Simulation summary

1. Mg2IrCu3 (space group R-3m): r²SCAN density of states at the Fermi level 0.42 per eV per atom
2. Eu2B5O9Br (space group Pnn2): r²SCAN average net Bader charge per Eu atom 1.63 e, average net Bader charge per B atom 2.43 e, average net Bader charge per O atom -1.63 e, average net Bader charge per Br atom -0.76 e
3. C2H6ClCuSe (space group P21/c): r2SCAN+rVV10 electric field gradient Vzz at Cl -7.78 ×10²¹ V/m², (Vxx − Vyy)/Vzz at the Cl site 0.89, modulus of the chlorine nuclear quadrupole coupling e²Qq/h 15.4 MHz, highest NQR transition frequency for Cl 8.64 MHz
4. Ca2PtAu (space group Amm2): r²SCAN interband ε2 at 3 eV 11, interband ε2 at 5 eV 4.6